DFT results

With r²SCAN molecular dynamics, we obtain for the recoil ejection of HfBr from the surface of originally bare monoclinic HfO2(-111) to which HBr has been added at 0.8 per nm² (kick along the outward normal to the entire HfBr group with the ligands it shares with neighbours, 6 Hf–O and 2 Br–Hf surface bonds, Hf 2.03 Å beneath the top atom, cell area 1.31 nm², 0 K) (remark: not checked against measurements; it probably comes clear as an ion, and the cost of making it neutral is counted) an estimated asymptotic outward kinetic energy of HfBrO2 for an initial recoil energy of 22.89 eV of 0.89 eV.